Simulation summary

Ag<sub>3</sub>TaTe<sub>4</sub> (P-43m), conduction electrons; HSE06 + spin-orbit coupling; thermoelectric power (TEP) at 900 K with doping of 1e+18 per cubic centimetre -737 uV/K; thermoelectric power (TEP) at 900 K with doping of 1e+19 per cubic centimetre -539 uV/K; thermoelectric power (TEP) at 900 K with doping of 1e+20 per cubic centimetre -341 uV/K; thermoelectric power (TEP) at 900 K with doping of 1e+21 per cubic centimetre -148 uV/K
TlYTe<sub>2</sub> (R-3m); r²SCAN+rVV10; specific heat c<sub>v</sub> at 298 K 0.178 J/(g K)
Hg2CdTe3 (Cc), at 300 K; r²SCAN+rVV10; a-axis lattice thermal conductivity 0.53 W m-1 K-1; lattice thermal conductivity κ<sub>l</sub> in the b direction 0.48 W m-1 K-1; lattice thermal conductivity κ<sub>l</sub> in the c direction 0.55 W m-1 K-1
MgV2O4 (C2/c); r²SCAN+U and HSE06; ε(0) 13.2
Ba<sub>6</sub>ZrO<sub>8</sub> (Fm-3m); r²SCAN; electronic contribution to the dielectric constant 3.67; phonon contribution to the static permittivity 20.1; refr. index 1.92; birefringence magnitude 0.000; reflectivity below the band gap 0.099; electronic polarizability 35.2 Å³ per formula unit
Cu2ZnSiSe2S2 (Fmm2), electrons; r²SCAN + spin-orbit coupling; thermoelectric power (TEP) at 600 K with doping of 1e+18 per cubic centimetre -382 uV/K; thermoelectric power (TEP) at 600 K with doping of 1e+19 per cubic centimetre -198 uV/K; thermoelectric power (TEP) at 600 K with doping of 1e+20 per cubic centimetre -98 uV/K
Ca<sub>3</sub>AlSb<sub>3</sub> (Pnma), at a temperature of 300 K; r²SCAN+rVV10; third- to second-order force ratio F<sub>3</sub>/F<sub>2</sub> in percent at classical thermal displacements 20; 100 × τ<sub>4ph</sub>⁻¹/τ<sub>total</sub>⁻¹ for heat-carrying modes 5; coherences' conductivity κ<sub>C</sub> as a percentage of total lattice thermal conductivity 8
Mg<sub>7</sub>NiO<sub>8</sub> (P4/mmm); PBEsol+U; electronic contribution to the dielectric constant 3.55; phonon contribution to the static permittivity 6.95; refr. index 1.89; birefringence magnitude 0.029; reflectivity below the band gap 0.094; electronic polarizability 16.4 Å³ per formula unit
CrSnO(BO<sub>3</sub>) (Pnma), at a temperature of 600 K; r²SCAN+U; phonon frequency below which 50% of the heat is carried 53 cm^-1; phonon frequency below which 90% of the heat is carried 165 cm^-1
U<sub>2</sub>Co<sub>3</sub>Ge (P6<sub>3</sub>/mmc); r²SCAN; rms displacement of U along c at 298 K 0.076 Å; u<sub>rms</sub>,⊥c(U, 298 K) 0.066 Å; rms displacement of Co along c at 298 K 0.075 Å; u<sub>rms</sub>,⊥c(Co, 298 K) 0.074 Å; rms displacement of Ge along c at 298 K 0.063 Å; u<sub>rms</sub>,⊥c(Ge, 298 K) 0.068 Å
Bi<sub>2</sub>P<sub>4</sub>O<sub>13</sub> (C2/c); r²SCAN; Bi-projected mean phonon frequency 101 cm^-1; P-projected mean phonon frequency 640 cm^-1; O-projected mean phonon frequency 507 cm^-1
Ca<sub>3</sub>SeO<sub>6</sub> (R-3), hole transport; HSE06 + spin-orbit coupling; thermoelectric power (TEP) at 900 K with doping of 1e+18 per cubic centimetre 852 uV/K; thermoelectric power (TEP) at 900 K with doping of 1e+19 per cubic centimetre 654 uV/K; thermoelectric power (TEP) at 900 K with doping of 1e+20 per cubic centimetre 456 uV/K; thermoelectric power (TEP) at 900 K with doping of 1e+21 per cubic centimetre 258 uV/K
chalcopyrite-type ZnGeP<sub>2</sub>; r²SCAN; orientation-averaged linear CTE (1000 K) 7.5 ppm/°C; orientation-averaged linear CTE (1300 K) 7.6 ppm/°C
BaSi<sub>7</sub>N<sub>10</sub> (Pc), N 1s photoelectron line, reference: TiN, in space group 225; r²SCAN; core-level binding energy referenced to the VBM 395.96 eV; core-level shift (CLS) -1.21 eV; initial-state BE shift -2.98 eV; core-hole screening contribution to the binding energy shift 1.77 eV
Na4SiO4 (P-1); r²SCAN; F<sub>vib</sub> including zero-point energy at 50 K 66 meV per atom; F<sub>vib</sub> including zero-point energy at 100 K 64 meV per atom; F<sub>vib</sub> including zero-point energy at 200 K 55 meV per atom; F<sub>vib</sub> including zero-point energy at 298 K 37 meV per atom; F<sub>vib</sub> including zero-point energy at 600 K -52 meV per atom; F<sub>vib</sub> including zero-point energy at 1000 K -226 meV per atom
MgZnPtO<sub>4</sub> (Imma); r²SCAN; rms displacement of Mg along the a axis at 298 K 0.069 Å; r.m.s. amplitude of vibration of magnesium parallel to the b axis at 298 K 0.070 Å; rms displacement of Mg along c at 298 K 0.073 Å; rms displacement of Zn along the a axis at 298 K 0.085 Å; r.m.s. amplitude of vibration of zinc parallel to the b axis at 298 K 0.067 Å; rms displacement of Zn along c at 298 K 0.075 Å
Zr6N (P-31m); r²SCAN; mean on-site force constant Φ<sub>ii</sub> of Zr 137 N/m; mean on-site force constant Φ<sub>ii</sub> of N 176 N/m
CuGeO<sub>3</sub> (P2<sub>1</sub>/c), at a temperature of 600 K; r²SCAN; κ<sub>ph</sub> 5.8 W m-1 K-1; monoisotopic lattice thermal conductivity 5.9 W m-1 K-1; κ<sub>ph</sub> with boundary scattering for 100 nm grains 4.6 W m-1 K-1; lattice thermal diffusivity 1.6 mm²/s; constant-volume heat capacity 3.71 MJ/(m³ K); heat-capacity-weighted phonon–phonon linewidth in per cent of frequency 2.6
Sc<sub>2</sub>In<sub>4</sub>O<sub>9</sub> (P-3c1), at a temperature of 600 K; r²SCAN; phonon frequency below which 50% of the heat is carried 65 cm^-1; phonon frequency below which 90% of the heat is carried 133 cm^-1
RuOF<sub>3</sub> (P2<sub>1</sub>2<sub>1</sub>2<sub>1</sub>); r²SCAN; Ru-projected mean phonon frequency 286 cm^-1; O-projected mean phonon frequency 494 cm^-1; F-projected mean phonon frequency 336 cm^-1
Sr<sub>2</sub>GeAsN (P2<sub>1</sub>/m); r²SCAN; rms displacement of As along the a axis at 298 K 0.105 Å; r.m.s. amplitude of vibration of arsenic parallel to the b axis at 298 K 0.096 Å; rms displacement of As along c at 298 K 0.114 Å; rms displacement of N along the a axis at 298 K 0.091 Å; r.m.s. amplitude of vibration of nitrogen parallel to the b axis at 298 K 0.108 Å; rms displacement of N along c at 298 K 0.123 Å
CsGdMo<sub>2</sub>O<sub>8</sub> (P2/c), at a temperature of 300 K; r²SCAN; κ<sub>L</sub> along a in a single 100 nm grain 0.47 W m-1 K-1; b-axis lattice thermal conductivity of a single 100 nm grain 1.1 W m-1 K-1; phonon thermal conductivity in the c direction inside one 100 nm grain 1.5 W m-1 K-1
SrTaF7 (P21/m); r²SCAN; Tr(ε<sub>∞</sub>)/3 2.40; orientationally averaged static dielectric constant ε(0) 8.0; average polar phonon energy 43 meV; mean phonon frequency 36 meV
Sr<sub>2</sub>CrNbO<sub>6</sub> (C2/m); r²SCAN+U and HSE06; ε(0) 23.2; vs measured: Sr2CrNbO6 (phase not stated): static permittivity 35 (ceramic, microwave)
MgAgAs-type HoAuSn; r²SCAN; mean on-site force constant Φ<sub>ii</sub> of Ho 133 N/m; mean on-site force constant Φ<sub>ii</sub> of Au 116 N/m; mean on-site force constant Φ<sub>ii</sub> of Sn 117 N/m
Mg<sub>2</sub>CoF<sub>6</sub> (R3); r²SCAN+U and HSE06; largest squared electromechanical coupling factor for thickness-shear vibration 0.9 %; largest effective transverse piezoelectric coefficient of a clamped film 0.22 C/m2; largest piezoelectric energy harvesting (PEH) figure of merit 1.2 GPa
ordered Ga<sub>0.75</sub>Al<sub>0.25</sub>N (P-43m), at a temperature of 600 K; r²SCAN; phonon frequency below which 50% of the heat is carried 118 cm^-1; phonon frequency below which 90% of the heat is carried 185 cm^-1
NaDyNiWO<sub>6</sub> (P2<sub>1</sub>), at a temperature of 600 K; r²SCAN+U; a-axis lattice thermal conductivity 2.5 W m-1 K-1; lattice thermal conductivity κ<sub>l</sub> in the b direction 2.5 W m-1 K-1; lattice thermal conductivity κ<sub>l</sub> in the c direction 2.1 W m-1 K-1
ordered WSe<sub>0.5</sub>S<sub>1.5</sub> (Pm); r²SCAN; n for E ∥ (θ = 0° from z, φ = 0° from x) 2.388; n (E ∥ a) 3.688; n<sub>b</sub> 3.691
Mg<sub>4</sub>P<sub>6</sub>N<sub>12</sub>Se (I-43m), hole transport; HSE06 + spin-orbit coupling; thermoelectric power (TEP) at 900 K with doping of 1e+18 per cubic centimetre 845 uV/K; thermoelectric power (TEP) at 900 K with doping of 1e+19 per cubic centimetre 647 uV/K; thermoelectric power (TEP) at 900 K with doping of 1e+20 per cubic centimetre 449 uV/K; thermoelectric power (TEP) at 900 K with doping of 1e+21 per cubic centimetre 254 uV/K
AgBO<sub>2</sub> (Cc); r²SCAN; enthalpy of formation -1.62 eV/atom
Cs<sub>2</sub>LiAl<sub>3</sub>F<sub>12</sub> (R-3m); r²SCAN; root-mean-square displacement of Cs along one axis at 298 K 0.146 Å; root-mean-square displacement of Li along one axis at 298 K 0.129 Å; root-mean-square displacement of Al along one axis at 298 K 0.079 Å; root-mean-square displacement of F along one axis at 298 K 0.114 Å